Calculated properties

Crystal, Symmetry, Functional, Volume [Å³/atom]
Zr5NiSn3, P63/mcm, r²SCAN, 21.0